Calculated properties

DFT-PBE predicts that trigonal Ge2Si3C3Sn2 [P3m1, No. 156] has a DOS near E_F (about ±0.4 eV) of 0.092 states/eV per atom.
optB86b-vdW gives a neutral Si vacancy (next to 2 Ge, 3 Mo, 3 Si and 2 W) in W2MoGe2Si4 [Fmm2] (27-atom cell) a DOS near E_F (about ±0.4 eV) of 0.365 states/eV per atom.
DFT-PBEsol predicts that substitutional chromium on the tungsten site (CrW) in ω-WB2 (1 in every 16 substituted) has a DOS near E_F (about ±0.4 eV) of 0.287 states/eV per atom.
PBE+D3(BJ) gives trigonal TaPtS3Se [P3m1, No. 156] a DOS near E_F (about ±0.4 eV) of 0.293 states/eV per atom.
SCAN gives Nb2CAs MAX phase a DOS near E_F (about ±0.4 eV) of 0.324 states/eV per atom.
DFT-PBEsol predicts that orthorhombic Au2Ag7In2Sn [Amm2, No. 38] has a DOS near E_F (about ±0.4 eV) of 0.269 states/eV per atom and a mixing enthalpy with respect to Amm2 Au2Ag7Sn3 and Amm2 Au2Ag7In3 of 3.398 meV per atom.
DFT-r2SCAN gives In substituting for Si (site 4 of 4) in MoSi2C3 [P3m1] (25% In) a DOS near E_F (about ±0.4 eV) of 0.344 states/eV per atom.
DFT-PBEsol predicts that substitutional cadmium on the iron site (CdFe) in LiNbO3-type InFeO3 (with 25% cadmium) (remark: not the ground state) has a DOS near E_F (about ±0.4 eV) of 0.344 states/eV per atom, a spin polarization ratio near the Fermi energy of -70.85 %, a total spin magnetic moment of the cell of 12 Bohr magnetons and a maximum site-projected spin moment of 3.946 Bohr magnetons.
DFT-PBE predicts that substitutional tin on the titanium site (SnTi) in monoclinic Hf2ZrTi2N5 [C2/m, No. 12] (1 in every 6 substituted) has a DOS near E_F (about ±0.4 eV) of 0.338 states/eV per atom.
MS2 predicts that neutral interstitial oxygen (O_i) in Cu3Au-type HfIr3 (supercell of 32 atoms) has a DOS near E_F (about ±0.4 eV) of 0.618 states/eV per atom.
revPBE predicts that B2 CoFe [Pm-3m, No. 221] (remark: doubtful) has a DOS near E_F (about ±0.4 eV) of 0.587 states/eV per atom and a spin polarization ratio near the Fermi energy of -49.75 %.
rev-vdW-DF2 gives substitutional nitrogen on the sulfur site (NS) (site 4 of 4) in trigonal PtSSe [P3m1, No. 156] (with 8.33% nitrogen) a DOS near E_F (about ±0.4 eV) of 0.199 states/eV per atom.